DFT results

At the HSE06 level, Nb4FeRu3Sb4 (P-43m, no. 215) shows a computed bandgap of 0.90 eV.
At the PBEsol level, rock-salt HfC (at 12 GPa) shows a computed bandgap of 0.00 eV.